Simulation summary

Calculations on AgNiO3 (Cmmm) with r²SCAN yield a resistivity times mean free path of 37.7 10⁻¹⁶ Ω m², a resistivity times mean free path, along the best axis of 30.5 10⁻¹⁶ Ω m², a resistivity times mean free path, along the worst axis of 43.8 10⁻¹⁶ Ω m² and a spin polarisation of the current, negative for the minority spin of 98 %.